Calculated properties

ScAuTe2 (R3m) | MACE-MPA-0 (machine-learned potential) | cell volume per atom 29.4 Å3/atom
ZnCu3W2 (No. 123) | MS2 | cell volume per atom 12.9 Å3/atom
InIr2Mg (No. 225) | LDA | cell volume per atom 15.3 Å3/atom
In2TlKF4 (No. 6) | MS0 | cell volume per atom 19.7 Å3/atom